Computed values

1. monoclinic ZrO2(010) between TiN(001) electrodes with 5.5 more O per nm², Zr atom (bonded to 7 O at 2.09 to 2.39 Å; 2.3 Å from the defect's centre; 3.1 Å into the monoclinic ZrO2(010) from the electrode's outer plane) at an O vacancy (2.0 Å into the monoclinic ZrO2(010) from the electrode's outer plane) in a stack: LAK ΔSCF on r²SCAN geometries (remark: atoms' shifts narrowly missed their lab check; one small model of the interface; includes a wider rearrangement of the stack; atoms move off their sites; the defect has rebonded away from its first site; a final state screened by an electron from the metal, up to 1 eV under the poorly screened one; the oxide's binding energies are probably too high) difference of the Zr 3d binding energy from that of gaseous ZrF4 (the solid's counted from the Fermi level, and the gas's from the vacuum level) -8.76 eV